- NbHf5N6 (P-3m1), biaxially strained by -1% in the (0001) plane: PET-OMAD-S (machine-learned potential) volume 11 Å³ per atom
- Ir3Co (Cmmm), +1.5% biaxial strain in the (001) plane: PET-OMat-S (machine-learned potential) volume 14 Å³ per atom